First-principles data

InGaZnO4 (amorphous), H atom (neighbours Zn at 1.65 Å (which has 3 O), Zn at 1.82 Å (3 O); nearest O at 2.68 and 2.74 Å) at an O vacancy holding one H (charge 0; as H on metal; the missing O was bonded to 1 In and 3 Zn; nearest metals Zn at 1.7 Å, Zn at 1.9 Å, Zn at 2.6 Å, In at 2.7 Å and Ga at 3.2 Å)
functional: r2SCAN
remark: not checked against measurements; a learned potential made the glass; this form is never the stable one in HSE06
isotropic hyperfine constant A_iso of ¹H: 5 MHz
¹H A-tensor principal value (smallest by absolute value): 3.9 MHz
principal value of A(¹H) with the second-largest magnitude: 4.3 MHz
principal ¹H hyperfine coupling constant of greatest magnitude: 6.9 MHz